Relaxed structures from a DFT study of atomic Cl adsorbed on Co/Si-terminated CoSi(100) precovered with 8.5 Cl per nm²

They can include metastable forms and reference structures, such as a clean host or a free molecule. Learned potentials proposed many of the starting structures, and made any amorphous part.

A slab (Cl11Co48Si48), relaxed in rev-vdW-DF2 with the first 48 atoms held:
107
Lattice="12.4992 0 0 -3.1248 9.3744 0 0 0 22.5" pbc="T T F"
Co 0 2.219 6
Co 6.25 2.219 6
Co 3.125 5.344 6
Co 9.374 5.344 6
Co 0 8.469 6
Co 6.25 8.469 6
Si 0.983 0 6.055
Si 7.232 0 6.055
Si 4.107 3.125 6.055
Si 10.357 3.125 6.055
Si 0.983 6.25 6.055
Si 7.232 6.25 6.055
Si 4.687 0.58 6.874
Si 10.937 0.58 6.874
Co 2.468 1.562 6.929
Co 8.718 1.562 6.929
Si 1.562 3.704 6.874
Si 7.812 3.704 6.874
Co -0.657 4.687 6.929
Co 5.593 4.687 6.929
Si -1.562 6.829 6.874
Si 4.687 6.829 6.874
Co 2.468 7.812 6.929
Co 8.718 7.812 6.929
Co 4.687 2.468 8.21
Co 10.937 2.468 8.21
Co 1.562 5.593 8.21
Co 7.812 5.593 8.21
Co -1.562 8.718 8.21
Co 4.687 8.718 8.21
Si 0.58 1.562 8.264
Si 6.829 1.562 8.264
Si 3.704 4.687 8.264
Si 9.954 4.687 8.264
Si 0.58 7.812 8.264
Si 6.829 7.812 8.264
Co 5.344 0 9.139
Co 11.594 0 9.139
Si 3.125 0.983 9.084
Si 9.374 0.983 9.084
Co 2.219 3.125 9.139
Co 8.469 3.125 9.139
Si 0 4.107 9.084
Si 6.25 4.107 9.084
Co -0.906 6.25 9.139
Co 5.344 6.25 9.139
Si 3.125 7.232 9.084
Si 9.374 7.232 9.084
Co 0.01 2.229 10.401
Co 6.264 2.219 10.405
Co 3.147 5.349 10.409
Co 9.371 5.343 10.429
Co 0 8.455 10.425
Co 6.236 8.456 10.431
Si 4.109 3.106 10.477
Si 10.354 3.111 10.483
Si 0.99 6.232 10.478
Si 7.231 6.221 10.526
Si -2.138 9.373 10.491
Si 4.106 9.361 10.499
Si 10.91 0.57 11.327
Co 2.485 1.535 11.288
Co 8.737 1.532 11.29
Si 1.582 3.675 11.311
Si 7.821 3.693 11.331
Co -0.624 4.639 11.313
Co 5.631 4.628 11.338
Si -1.537 6.789 11.308
Co 2.498 7.781 11.314
Co 8.741 7.784 11.328
Si 4.635 0.52 11.357
Si 4.714 6.757 11.36
Co 4.746 2.421 12.563
Co 11.021 2.465 12.58
Co 1.592 5.585 12.586
Co -1.541 8.67 12.615
Si 6.874 1.536 12.688
Si 0.638 1.597 12.716
Si 9.987 4.631 12.72
Si 3.736 4.655 12.718
Co 7.86 5.617 12.73
Si 6.836 7.896 12.679
Co 4.664 8.627 12.659
Si 0.621 7.747 12.771
Co 8.528 3.043 13.402
Co 2.303 3.066 13.409
Co -0.88 6.1 13.404
Co 8.508 9.293 13.423
Co 5.364 6.09 13.55
Si 3.093 7.108 13.518
Si 9.46 7.189 13.509
Co 2.244 9.245 13.457
Si 6.316 3.829 13.675
Si 0.163 4.017 13.717
Si 3.718 1.39 14.286
Si 9.973 1.384 14.273
Cl -0.957 9.305 14.783
Cl 5.27 9.292 14.808
Cl 7.228 6.331 14.924
Cl 3.918 6.397 15.425
Cl -2.053 6.478 15.375
Cl 5.149 0.287 15.681
Cl 11.43 0.378 15.671
Cl 2.845 2.833 15.674
Cl 9.128 2.865 15.66
Cl 5.975 3.57 15.755
Cl -0.154 3.846 15.807
